Computed values

## NbPt6Ni2 (C2/m), (100) surface, 5.5 Å film
PBEsol results
density of states within about 0.2 eV of the Fermi level: 1.003 states/eV per atom